Calculated properties

| formula | space group | system | method | remark | result |
|---|---|---|---|---|---|
| La<sub>2</sub>Pd<sub>4</sub>AgGa<sub>3</sub> | P-4m2, no. 115 | - | LDA | doubtful: the k-mesh, or the interpolation on it, may be too coarse | DOS near E<sub>F</sub> (about ±0.4 eV) 0.574 states/eV per atom |
| ZrTiMoCu | F-43m, no. 216 | - | PBEsol | - | DOS near E<sub>F</sub> (about ±0.4 eV) 0.771 states/eV per atom |
| D022 VAl<sub>3</sub> | - | zirconium atom occupying an aluminum lattice site (site 2 of 2), Zr doping level: 16.7% | r2SCAN | - | DOS near E<sub>F</sub> (about ±0.4 eV) 0.523 states/eV per atom |
| Nb<sub>8</sub>Pd | I4/mmm, no. 139 | - | HSEsol | - | DOS near E<sub>F</sub> (about ±0.4 eV) 0.719 states/eV per atom |
| Pd<sub>6</sub>CuZn<sub>2</sub> | Fmmm, no. 69 | neutral hydrogen in an interstitial position, calculated in a cell of 27 atoms | GAM | - | DOS near E<sub>F</sub> (about ±0.4 eV) 0.470 states/eV per atom |
| TiPt<sub>4</sub>Se<sub>8</sub>Te<sub>2</sub> | P3m1, no. 156 | neutral tellurium vacancy (site 1 of 2), calculated in a cell of 45 atoms | rVV10 | - | DOS near E<sub>F</sub> (about ±0.4 eV) 0.420 states/eV per atom; spin polarisation of the electronic states near the Fermi level 8.73 %; M<sub>tot</sub> per cell 0.512 μ_B; largest atomic spin magnetic moment 0.171 μ_B |
| Sn8Ge7Si | P3m1 | neutral Sn interstitial, 48-atom cell | HSE06 | - | DOS near E<sub>F</sub> (about ±0.4 eV) 0.121 states/eV per atom |
| TaRhNi4 | F-43m | neutral Ni vacancy, 24-atom cell | v2-sregTM | - | DOS near E<sub>F</sub> (about ±0.4 eV) 1.179 states/eV per atom |
| Ta<sub>4</sub>NbW<sub>11</sub> | P-4m2, no. 115 | neutral tungsten vacancy (site 1 of 7), calculated in a cell of 32 atoms | SG4 | - | DOS near E<sub>F</sub> (about ±0.4 eV) 0.595 states/eV per atom |
| RhPtSi | F-43m, no. 216 | neutral silicon vacancy, calculated in a cell of 48 atoms | r2SCAN | - | DOS near E<sub>F</sub> (about ±0.4 eV) 0.408 states/eV per atom |
| CaNi4Ga8 | C2/m | - | LDA | - | DOS near E<sub>F</sub> (about ±0.4 eV) 0.370 states/eV per atom |
| PdPt2Sb2 | R-3m | Ga substituting for Sb, 1 in 14 | r²SCAN+SOC | - | DOS near E<sub>F</sub> (about ±0.4 eV) 0.386 states/eV per atom |
| HfZr<sub>2</sub>NbN<sub>4</sub> | P4/mmm, no. 123 | sodium atom occupying a zirconium lattice site, 1 out of 8 | optB88-vdW | - | DOS near E<sub>F</sub> (about ±0.4 eV) 0.328 states/eV per atom |
| TaCrN | P31m, no. 157 | carbon atom occupying a nitrogen lattice site (site 2 of 2), 1 out of 9 | rev-vdW-DF2 | - | DOS near E<sub>F</sub> (about ±0.4 eV) 0.710 states/eV per atom |
| Ca4La2As3O2 | I4/mmm | neutral H interstitial, 44-atom cell | PBEsol | doubtful | DOS near E<sub>F</sub> (about ±0.4 eV) 0.216 states/eV per atom |
| La2Pt6PdB | R-3m | Ga substituting for Pt, 1 in 24 | r²SCAN-L | - | DOS near E<sub>F</sub> (about ±0.4 eV) 0.459 states/eV per atom |
| Zr<sub>2</sub>Ti<sub>3</sub>CrN<sub>6</sub> | Amm2, no. 38 | - | HSE06 | - | DOS near E<sub>F</sub> (about ±0.4 eV) 0.267 states/eV per atom; spin polarisation of the electronic states near the Fermi level -6.11 %; largest atomic spin magnetic moment 2.764 μ_B |
| Hf6BGe2 | P31m | neutral Hf vacancy (11-fold site), 27-atom cell | HSE12s | - | DOS near E<sub>F</sub> (about ±0.4 eV) 0.543 states/eV per atom |
| TaAl<sub>2</sub>C<sub>2</sub> | P6<sub>3</sub>/mmc, no. 194 | neutral aluminum antisite on the tantalum site, calculated in a cell of 40 atoms | r2SCAN | doubtful: the average over energy may be far from the value at the Fermi level itself, and can even change the other way | DOS near E<sub>F</sub> (about ±0.4 eV) 0.182 states/eV per atom |
| W<sub>3</sub>Mo<sub>5</sub> | Im-3m, no. 229 | neutral carbon in an interstitial position, calculated in a cell of 32 atoms | optB88-vdW | - | DOS near E<sub>F</sub> (about ±0.4 eV) 0.630 states/eV per atom |
| HfNbCuSi<sub>2</sub> | C2/m, no. 12 | tungsten atom occupying a niobium lattice site, 1 out of 6 | PBEsol | - | DOS near E<sub>F</sub> (about ±0.4 eV) 0.308 states/eV per atom |
| YPd<sub>4</sub>Zn<sub>8</sub> | C2/m, no. 12 | cadmium atom occupying a zinc lattice site (12-fold site), 1 out of 16 | r2SCAN | - | DOS near E<sub>F</sub> (about ±0.4 eV) 0.421 states/eV per atom |
| Sc<sub>3</sub>Rh<sub>4</sub>Zn | R-3m, no. 166 | - | LDA | doubtful: the k-mesh, or the interpolation on it, may be too coarse | DOS near E<sub>F</sub> (about ±0.4 eV) 0.327 states/eV per atom |
| CrS<sub>2</sub> | Pa-3, no. 205 | - | LAK | - | DOS near E<sub>F</sub> (about ±0.4 eV) 0.119 states/eV per atom; spin polarisation of the electronic states near the Fermi level 26.67 %; largest atomic spin magnetic moment 2.856 μ_B |